[r²SCAN+rVV10] C20H13ClO2S (P-1, No. 2): C 2p orbital occupancy per atom = 2.8, normalized first moment of the occupied C 2p projected density of states about the VBM = -5.04 eV, H 1s orbital occupancy per atom = 0.7, normalized first moment of the occupied H 1s projected density of states about the VBM = -6.11 eV, O 2p orbital occupancy per atom = 4.4, normalized first moment of the occupied O 2p projected density of states about the VBM = -4.35 eV
[DFT (r2SCAN)] Ag4CuTe3Se8 (C2/m, No. 12): Ag 4d orbital occupancy per atom = 9.8, EF-referenced center of mass of the occupied Ag 4d partial DOS = -4.15 eV, Cu 3d orbital occupancy per atom = 9.6, EF-referenced center of mass of the occupied Cu 3d partial DOS = -2.74 eV, Te 5s orbital occupancy per atom = 2.0, EF-referenced center of mass of the occupied Te 5s partial DOS = -11.65 eV
[DFT (r2SCAN)] cubic Laves phase TmPt2: Tm 5d orbital occupancy per atom = 2.1, EF-referenced center of mass of the occupied Tm 5d partial DOS = -3.23 eV, Pt 5d orbital occupancy per atom = 8.9, EF-referenced center of mass of the occupied Pt 5d partial DOS = -3.72 eV
[DFT (r2SCAN)] lanthanum monogermanide (Pnma, No. 62): Ge 4p orbital occupancy per atom = 2.7, EF-referenced center of mass of the occupied Ge 4p partial DOS = -2.40 eV